Within rev-vdW-DF2 on r2SCAN+rVV10 geometries, the reaction Ti-O + NH3 → Ti-NH2 + H-O of one molecule with one Ti-O bond in amorphous TiO2 (mean over 3 typical bonds) (remark: barely checked against measurements; a learned potential made the glass; probably about 0.2 eV too low, to judge by coupled cluster on molecules; the search is unsure in glasses with a metal; at some sites the attacked bond doesn't fully break) is found to have an energy of the transition state with respect to the separated reactants (free molecule and glass) of 2.32 eV.
The reaction Si-N + NH3 → Si-NH2 + H-N of one molecule with one Si-N bond in hydrogenated amorphous silicon carbonitride (SiCN:H) with 39% H (modelled as Si36N22C28H54) (at one 1.72 Å bond picked as typical, with the attacked Si bonded to 2 N and 2 C, and the leaving N to 3 Si at angles of 113° and 121° to the bond) was studied in rev-vdW-DF2 on r2SCAN+rVV10 geometries (remark: barely checked against measurements; the glass is a bond-switching model; probably about 0.2 eV too low, to judge by coupled cluster on molecules; the attacked bond doesn't fully break; a higher saddle may lie on the way), where its energy of the transition state with respect to the separated reactants (free molecule and glass) equals 2.13 eV and its ΔE‡ relative to the molecule's lowest minimum beside the bond equals 2.55 eV.